DFT results

r²SCAN predicts that oxygen vacancy in amorphous In–Ga–Zn–O (In:Ga:Zn = 3:2:1) (remark: a learned potential made the glass; not checked against measurements; the RPA puts such levels lower in energy; some of its traps are shallow in r2SCAN, and may ionise in a larger cell) has a standard deviation over sites of the Fermi level at which charge states +2 and 0 have equal formation energy of 0.31 eV, a standard deviation of the (+2/0) charge transition level over sites, after any downhill hop in each charge state of 0.28 eV and a σ of the (+2/0) transition level over sites, same site for both charge states of 0.29 eV. r²SCAN predicts that single hydrogen atom at an oxygen vacancy site in amorphous In-Ga-Zn oxide, cation ratio In:Ga:Zn = 5:1:6 (remark: a learned potential made the glass; not checked against measurements; the RPA puts such levels lower in energy; leaves out sites that trap nothing; some of its traps are shallow in r2SCAN, and may ionise in a larger cell) has a standard deviation over sites of the Fermi level at which charge states +1 and -1 have equal formation energy of 0.31 eV and a standard deviation of the (+1/-1) charge transition level over sites, after any downhill hop in each charge state of 0.30 eV. HSE06 (relaxed in HSE06) gives interstitial H in amorphous In-Ga-Zn oxide (In:Ga:Zn = 1:3:2) (remark: a learned potential made the glass; not checked against measurements; the RPA puts such levels lower in energy; some of its traps are shallow in r2SCAN, and may ionise in a larger cell) a standard deviation over sites of the Fermi level at which charge states +1 and -1 have equal formation energy of 0.17 eV and a standard deviation of the (+1/-1) charge transition level over sites, after any downhill hop in each charge state of 0.17 eV. r²SCAN gives oxygen vacancy containing a single hydrogen atom, low-density amorphous InGaZnO$_4$, 5.24 g/cc (remark: a learned potential made the glass; not checked against measurements; the RPA puts such levels lower in energy; some of its traps are shallow in r2SCAN, and may ionise in a larger cell) a standard deviation over sites of the Fermi level at which charge states +1 and -1 have equal formation energy of 0.23 eV and a standard deviation of the (+1/-1) charge transition level over sites, after any downhill hop in each charge state of 0.22 eV. DD-PBE0 gives two H at a single O vacancy site in amorphous In Ga Zn oxide with In, Ga and Zn in the atomic ratio 1:4:1 (remark: a learned potential made the glass; not checked against measurements) a standard deviation over sites of the Fermi level at which charge states +2 and 0 have equal formation energy of 0.33 eV and a standard deviation of the (+2/0) charge transition level over sites, after any downhill hop in each charge state of 0.26 eV. HSE06 (relaxed in HSE06) predicts that hydrogen interstitial (H_i) in amorphous In-Ga oxide with In:Ga = 1:2 (remark: a learned potential made the glass; not checked against measurements; the RPA puts such levels lower in energy) has a standard deviation across defect sites of the +1/-1 thermodynamic transition level (non-hydride configurations excluded at charge -1) of 0.20 eV. DD-PBE0 predicts that H interstitial in 2:1:3 (In:Ga:Zn) amorphous In-Ga-Zn oxide (remark: a learned potential made the glass; not checked against measurements) has a standard deviation across defect sites of the +1/-1 thermodynamic transition level (non-hydride configurations excluded at charge -1) of 0.18 eV. DD-PBE0 gives oxygen vacancy in amorphous In–Ga–Zn–O (In:Ga:Zn = 1:1:4) (remark: a learned potential made the glass; not checked against measurements; some of its traps are shallow in r2SCAN, and may ionise in a larger cell) a standard deviation over sites of the Fermi level at which charge states +2 and 0 have equal formation energy of 0.37 eV, a standard deviation of the (+2/0) charge transition level over sites, after any downhill hop in each charge state of 0.33 eV and a σ of the (+2/0) transition level over sites, same site for both charge states of 0.24 eV. HSE gives H interstitial in 4:1:1 (In:Ga:Zn) amorphous In-Ga-Zn oxide (remark: a learned potential made the glass; not checked against measurements; the RPA puts such levels lower in energy; some of its traps are shallow in r2SCAN, and may ionise in a larger cell) a standard deviation over sites of the Fermi level at which charge states +1 and -1 have equal formation energy of 0.20 eV and a standard deviation of the (+1/-1) charge transition level over sites, after any downhill hop in each charge state of 0.19 eV. DD-PBE0 predicts that oxygen interstitial (O_i) in amorphous In-Zn oxide with In:Zn = 1:5 (remark: a learned potential made the glass; not checked against measurements, and a related check on crystals missed) has a standard deviation over sites of the Fermi level at which charge states 0 and -2 have equal formation energy of 0.23 eV and a standard deviation over sites of the (0/-2) transition level above the valence band maximum of 0.18 eV. HSE gives oxygen vacancy in amorphous In–Ga–Zn–O (In:Ga:Zn = 10:1:1) (remark: a learned potential made the glass; not checked against measurements; the RPA puts such levels lower in energy; leaves out sites that trap nothing; some of its traps are shallow in r2SCAN, and may ionise in a larger cell) a standard deviation over sites of the Fermi level at which charge states +2 and 0 have equal formation energy of 0.42 eV, a standard deviation of the (+2/0) charge transition level over sites, after any downhill hop in each charge state of 0.32 eV and a σ of the (+2/0) transition level over sites, same site for both charge states of 0.34 eV. HSE gives an O vacancy with one H inside, in amorphous InGaO (cation ratio In:Ga = 1:1) (remark: a learned potential made the glass; not checked against measurements; the RPA puts such levels lower in energy; some of its traps are shallow in r2SCAN, and may ionise in a larger cell) a standard deviation over sites of the Fermi level at which charge states +1 and -1 have equal formation energy of 0.33 eV and a standard deviation of the (+1/-1) charge transition level over sites, after any downhill hop in each charge state of 0.29 eV.